Simulation summary

compound & method & remark & E$_{ad}$ at the lower side of the step edge (isolated-atom reference, negative = stable) [eV] \\
\hline
isolated Cr adatom at the A-type step (square microfacet) of Al(111) & r2SCAN+rVV10 & this method missed its lab check on metal adatoms & -2.993 \\
Sb adatom at a close-packed Nb(110) step & DFT-PBEsol & not checked against measurements & -5.591 \\